DFT results

monoclinic HfO<sub>2</sub> (space group P2<sub>1</sub>/c), point defect Mg<sub>i</sub>, in the q = +2 charge state by hybrid DFT (HSE06) -> interatomic distance r(Mg–O) to the 5th closest O atom 2.09 Å, bond-stretching force constant k between Mg and its 5th closest O atom 1.7 eV/Å², d(Mg–Hf) to the closest Hf atom 2.50 Å, Mg–Hf stretching force constant for the nearest Hf atom 10.4 eV/Å²
monoclinic ZrO2 (space group P21/c), Hf on Zr's site next to Ta on Zr's site, charge 0, spin 1/2, about C1 symmetry, nucleus: O with 3 Zr at 2.17 to 2.25 Å and 1 Ta at 2.23 Å, 2.23 Å from the atom with the most spin by DD-PBE0 on HSE06 geometries -> ¹⁷O Fermi contact term 2.40 MHz, axial component of the ¹⁷O hyperfine tensor, (A∥ − A<sub>iso</sub>)/2 -1.63 MHz, C<sub>Q</sub>(¹⁷O) -1.43 MHz, N↑ − N↓ in the atom's Voronoi cell 0.026 electrons
amorphous InGaZnO_x (In/Ga/Zn molar ratio 2/1/1), O atom (bonded to 1 In, 1 Ga and 2 Zn at 1.85 to 2.18 Å), non-defective cell, melt-quench realization 8 by DFT (r2SCAN) (remark: such values missed their lab check; a learned potential made the glass; the sign means little, as η is near 1) -> ¹⁷O quadrupolar coupling constant C_Q 3.88 MHz, EFG tensor asymmetry 0.98
WOF<sub>4</sub> + PH<sub>3</sub> → WO(PH<sub>2</sub>)F<sub>3</sub> + HF (gas-phase protonolysis) by r2SCAN-D4//ωB97X-D3(BJ) (remark: the same calculation in ωB97M-V missed its lab check on transition metals' reaction enthalpies) -> ΔH of reaction at 298 K 111.4 kJ mol⁻¹
Si0.5Ge0.5(100)-(2×1), with one H on each dimer atom, etch step (*Si)GeF3 + HF(g) → *SiH + GeF4(g) (HF breaking the last Ge-Si back bond; once the site has reacted with 2 HF), at the Ge that starts bonded to F at 1.73, F at 1.75, F at 1.75 and Si at 2.39 Å, whose 2.39 Å bond breaks, 1.22 nm² cell by r2SCAN+rVV10 (remark: its k-points omit Γ, so the gap may be too wide; one random arrangement of the alloy) -> highest occupied level of the slab relative to the vacuum level before reaction -5.65 eV, energy of the lowest unoccupied state of the initial slab, referenced to vacuum -3.84 eV
shorted metal-ferroelectric-metal structure of Pca2_1 Hf<sub>0.5</sub>Zr<sub>0.5</sub>O<sub>2</sub>(001) with Mo(110) as top and bottom electrodes, 8 cation planes thick, ordered alloy, bcc Mo strained to fit the film, abrupt single-domain model, polarization counted from cubic fluorite, with Hf in place of all the outermost cations at its top interface, polarized away from the top interface by RPBE on r2SCAN+rVV10 geometries (remark: not checked against measurements) -> Δ(E<sub>CBM</sub> − E<sub>F</sub>) at the top interface relative to the stoichiometric termination -0.04 eV
HI adsorbed on N(CH<sub>3</sub>)<sub>2</sub>-precovered Mo(110) with 4.5 N(CH<sub>3</sub>)<sub>2</sub> per nm², periodic surface cell of 1.12 square nanometres by optB88-vdW//rev-vdW-DF2 (remark: the same calculation in rev-vdW-DF2 missed its lab check on clean surfaces; the layer rearranges into a higher form than its reference, and a lower one may exist) -> ΔE<sub>ads</sub> (negative for stable adsorption) -0.50 eV
α-cristobalite SiO<sub>2</sub>(101) slab with single (Q3) silanols at a coverage of 4.9 nm⁻², N atom (in C6H17HfN2S; bonded to 2 C and Hf; one of 2 alike) of the adsorbed product of the step O-Hf(NEtMe)3* + H2S → O-Hf(NEtMe)2(SH)* + HNEtMe (earlier: Hf(NEtMe)4 binds at O-H and loses NEtMe as HNEtMe), adsorbed at a surface density of 0.61 × 10¹⁴ per cm² by r2SCAN ΔSCF on r2SCAN+rVV10 geometries (remark: its lab check passed, but had no case like this; the product may have lower forms) -> E<sub>B</sub>(N 1s) (adsorbate-free surface E<sub>vac</sub> = 0, calibrated to one experimental line) 402.76 eV
Ti substituting for Al at the coincidence interface of Al3Sc(111) with Ti-terminated TiN(111), Al replaced by a solute atom 1.1 Å from the interface, coverage one solute per 0.87 nm², 1 and 4 surface cells matched, relative rotation 0°, TiN strained -3.4% and -3.4% by DFT (r2SCAN) (remark: not checked against measurements; an idealized interface, with no sites tried inside the TiN) -> solute segregation energy, referenced to a substitutional site in bulk Al<sub>3</sub>Sc (negative values favour segregation) 0.25 eV
m-HfO<sub>2</sub>(001) between two Ti<sub>3</sub>AlC(001) contacts, Ti atom (bonded to 1 O at 2.03 Å, 1 H at 2.06 Å, 1 C at 2.13 Å and 3 Al at 2.71 to 3.05 Å; bonded to the added H; in the electrode's outer plane) at interstitial H (1.8 Å into the monoclinic HfO2(001) from the electrode's outer plane) in a stack by PBEsol ΔSCF on r2SCAN geometries (remark: atoms' shifts narrowly missed their lab check; one small model of the interface; the stack's own moments are left out) -> Ti 2p core-level shift (CLS) referenced to the same atom in the defect-free cell 0.04 eV, ΔE<sub>B</sub>^initial(Ti 2p) vs. the same atom without the defect 0.11 eV, Ti 2p chemical shift due to final-state effects, relative to the same atom in the defect-free system -0.07 eV
regular O atom near the interface of HfO<sub>2</sub> on Si(001), 0.1 Å into the amorphous HfO2 from interface 2, the lower (001) face of Si against HfO2, total charge +1, reaction: H in a bond of the channel → H on the interface's O by hybrid DFT (HSE06) (remark: one path at one site in one model; an end point may not be fully relaxed; more than one step, with one saddle converged; the path dips below its end; not checked against measurements) -> barrier height for the reverse reaction 1.03 eV
amorphous Al2O3 on amorphous In3GaZn2O8, In atom (bonded to 5 O at 2.06 to 2.34 Å; 5.3 Å from the defect's centre; 7.0 Å into the amorphous In3GaZn2O8 from the other interface) at an O vacancy with added N (charge +4; spin moment 1 μB; 6.9 Å into the amorphous In3GaZn2O8 from the interface) in a stack by PBEsol ΔSCF on HSE06 geometries (remark: atoms' shifts narrowly missed their lab check; one small model of the interface; the mean of any spin-split line; includes a wider rearrangement of the stack; an unsure alignment; atoms move off their sites) -> In 3d XPS peak shift toward higher binding energy from the average position inside the amorphous In<sub>3</sub>GaZn<sub>2</sub>O<sub>8</sub> before the defect is introduced 0.46 eV
gaseous Cr(CO)4(PH3), name: tetracarbonyl(phosphine)chromium by r2SCAN-D4//ωB97X-D3(BJ) (remark: not checked against measurements; the double hybrid and the other functionals disagree; a ground state's spin is unsure) -> first adiabatic ionization energy 7.73 eV
Al<sub>3</sub>Pd<sub>2</sub> (space group P-3m1), (11-20) cleavage, D5_13-type, Pd/Al termination on both fracture surfaces, cut across a 2.11 Å interplanar gap by DFT (r2SCAN) -> decohesion stress at 0.15 Å opening without atomic relaxation 11.2 GPa, decohesion stress at 0.3 Å opening without atomic relaxation 17.4 GPa, decohesion stress at 0.45 Å opening without atomic relaxation 20.1 GPa, decohesion stress at 0.6 Å opening without atomic relaxation 20.6 GPa, decohesion stress at 0.8 Å opening without atomic relaxation 19.3 GPa, decohesion stress at 1.05 Å opening without atomic relaxation 16.3 GPa
amorphous ternary oxide containing indium and zinc in a mole ratio of 2 to 1, Zn atom (bonded to 4 O at 1.94 to 2.01 Å), non-defective cell, melt-quench realization 3 by HSE06 on r2SCAN geometries (remark: such values missed their lab check; a learned potential made the glass) -> zinc-67 quadrupolar coupling C_Q 7.6 MHz
amorphous InGaZnO_x (In/Ga/Zn molar ratio 5/1/3), In atom (bonded to 6 O; to 5 O without the defect; 3.72 Å from the defect) at an O vacancy (charge +2; the missing O was bonded to 2 In and 2 Zn; nearest metals Zn at 2.4 Å, In at 2.6 Å, Zn at 2.6 Å, In at 2.7 Å and In at 3.3 Å) by LAK on r2SCAN geometries (remark: such values missed their lab check, which had only other elements; a learned potential made the glass; includes a lasting rearrangement of the glass; the sign means little, as η is near 1) -> ¹¹⁵In NMR quadrupolar coupling parameter C_Q 364 MHz
amorphous ternary oxide containing indium and zinc in a mole ratio of 5 to 1, Zn atom (bonded to 4 O; 3.24 Å from the defect) at interstitial H (charge +1; as a hydroxyl; nearest metals In at 2.5 Å, In at 2.6 Å, In at 2.7 Å, In at 2.8 Å and In at 3.2 Å) by DFT (r2SCAN) (remark: such values missed their lab check; a learned potential made the glass) -> zinc-67 quadrupolar coupling C_Q -13.5 MHz, EFG tensor asymmetry 0.76
alpha-Al<sub>2</sub>O<sub>3</sub>, (Y<sub>Al</sub> + Mg<sub>Al</sub>) complex, ground-state structure at each charge state q by HSEsol (remark: the supercell may bias an open shell's anisotropy; not checked against measurements) -> lowest principal elastic dipole moment at charge 0 (positive sign: defect expands the lattice) 20.6 eV, intermediate eigenvalue of the elastic dipole tensor in charge state 0 (positive for lattice expansion) 27.3 eV, highest principal component of the elastic dipole tensor, P<sub>max</sub> (charge state 0, positive for expansion of the host) 33.5 eV
ScSi (space group Cmcm), vacancies created by randomly removing Si atoms, defect site fraction 6.2/100 overall, 12% on Si sites, spin-polarized with FM initial guess by DFT (PBEsol) (remark: from only two cells; relaxed without spin) -> RMS atomic displacement from lattice sites 0.05 Å, greatest principal strain in any simulation cell with respect to the perfect crystal of equal volume, uncertain by ≤2 points 1.2 %
amorphous In-Zn oxide (In:Zn = 1:1), O atom (bonded to 3 In; 1.61 Å from the defect) at an O vacancy (charge +2; the missing O was bonded to 4 In; nearest metals In at 2.2 Å, In at 2.3 Å, In at 2.4 Å, In at 2.8 Å and Zn at 3.2 Å) by DFT (r2SCAN) (remark: such values missed their lab check; a learned potential made the glass) -> ¹⁷O quadrupolar coupling constant C_Q 3.43 MHz, EFG tensor asymmetry 0.67
beta-Ga<sub>2</sub>O<sub>3</sub>, point defect Re<sub>Ga</sub>, charge +1, spin 3/2, on the Ga site with 6 O at a mean 2.00 Å, about Cs symmetry, nucleus: O with 2 Ga at 1.86 to 1.98 Å and 1 Re at 2.00 Å, 2.0 Å from the atom with the most spin, mean of 2 alike by hybrid DFT (HSE06) -> ¹⁷O A-tensor eigenvalue of smallest magnitude -1.28 MHz, ¹⁷O HFC principal value A<sub>ii</sub> (second largest in magnitude) 4.34 MHz, largest-magnitude principal value of the ¹⁷O hyperfine tensor -8.35 MHz, core spin-polarisation contribution to A<sub>iso</sub>(¹⁷O) 3.21 MHz
reaction Ru(CH2CHCHCH2)(PhEt)* → Ru(cyclo[C(CH2CH2)CHCHCHCHCH])(CH2CHCHCH2)* + H* on Ru(10-15) precovered with 5.9 CO per nm², 1.69 nm² cell, PhEt: ethylbenzene by harmonic transition-state theory on RPBE//rev-vdW-DF2 (remark: any barrier to entering the layer is left out; may be too fast, as any rise to the separated fragments isn't counted) -> log10 of the reactive sticking probability at 300 °C, assuming no blocking by the layer -20.1
reaction TiCpCl3* → Ti(cyclo[CCHCHCHCH])Cl3* + H* on Si-terminated C54-TiSi2(111) precovered with 17.6 Ti per nm², periodic surface cell of 1.36 square nanometres by harmonic transition-state theory on RPBE//rev-vdW-DF2 (remark: only an estimate, as no saddle converged; may be too fast, as any rise to the separated fragments isn't counted; further bonds break past the saddle) -> log10 of the reactive sticking probability at 300 °C 0.0
gas-phase protolysis Ir(cod)Cp + HI → Ir(cod)I + CpH, cod: 1,5-cyclooctadiene by ωB97M-V//ωB97X-D3(BJ) (remark: this method missed its lab check on activation energies; the saddle lies below the separated products) -> Δ‡H at 298 K (singlet PES, referenced to separated reactants) 78.7 kJ mol⁻¹
SiH2(NHtBu)2 adsorbed on bare In0.5Ga0.5As(110), molecularly adsorbed at 0.51 per nm² by r2SCAN+rVV10 (remark: the alloy is an ordered stand-in) -> E<sub>def</sub>,surf 0.27 eV, deformation energy of the adsorbate 0.41 eV, interaction energy of the deformed adsorbate and surface -1.89 eV, dispersion component of the adsorption energy from the nonlocal correlation functional -0.59 eV
Si–N bond scission by aqueous HF/HCl in the SiN_x model cluster Si(OH)<sub>2</sub>F-NHSiH<sub>3</sub>, with 3 extra water molecules treated explicitly, 1 mol L⁻¹ preassembled etchant, via an associative pathway by r2SCAN-D4/SMD//B3LYP-D4 (remark: this method missed its lab check) -> ΔG(separated reactants → reactant complex) at 25 °C 13.4 kJ mol⁻¹, Gibbs free energy of the first transition state (Si-F bond formation) relative to the separated reactants at 25 °C 29.4 kJ mol⁻¹, ΔG of the adduct intermediate with respect to the separate reactants at 25 °C -24.4 kJ mol⁻¹, free energy of the second transition state (Si–N bond breaking) relative to the isolated reactants at 25 °C -13.8 kJ mol⁻¹, product-complex free energy at 25 °C, referenced to the free reactants -67.0 kJ mol⁻¹
second intermediate in the aqueous cleavage of the Si-O bond of Si(NH2)3-OSiH3 (a cluster model of silicon oxynitride) by F⁻ with NH4⁺, 3 further explicit waters, etchant at 1 mol/L, its parts already together, associative path; at this point: adduct by B3LYP-D4/C-PCM -> d(Si–O) for the bond to the leaving group 1.663 Å
aniline adsorbed on GaN(0001), with H on three in four of the top Ga atoms, molecularly adsorbed at 0.95 per nm² by r2SCAN+rVV10 (remark: not checked against measurements; the slab has an unscreened polarization field; a bond of the surface opens) -> binding energy to the surface (negative if bound) -1.91 eV
clean W(110) single-crystal surface, ordered monolayer of the carboxylic acid C11H5F17O2 (R-COOH → RCOO* + ½ H2, R = 1H,1H,2H,2H-perfluorodecyl), 3.54 molecules/nm², 1 per cell by optB88-vdW on rev-vdW-DF2 geometries (remark: this kind of calculation missed its lab check; such changes were mostly too negative; noisy by about 0.05 eV; a carboxylate has bent over, and binds through its carbon too) -> WF shift vs. uncoated substrate 0.64 eV
RhCl3 adsorbed on Rh(111) precovered with 11.9 H per nm², 1.01 nm² cell by RPBE//rev-vdW-DF2 (remark: the same calculation in rev-vdW-DF2 missed its lab check on clean surfaces) -> ΔE<sub>ads</sub> (negative for stable adsorption) -1.86 eV
bilayer of GaSe-type GaInSe2 (Se-In-Ga-Se from the bottom) on SnSe2 in AbC CaaC stacking, site letters run upward, cations lowercase and anions uppercase, layers constrained to equal in-plane lattice constants by rev-vdW-DF2 (remark: not checked against measurements) -> change in electrostatic potential from the bottom vacuum to the top vacuum 235.1 mV
clean Ge(001) 2×1, reaction S (adatom) + Ge (top layer) → S (top layer) + Ge (adatom) (an adatom's exchange into the top layer), 2.56 nm² simulation cell by RPBE//r2SCAN+rVV10 (remark: not checked against measurements) -> ΔE<sub>rxn</sub> 0.33 eV, ΔE to the best-site product found -0.16 eV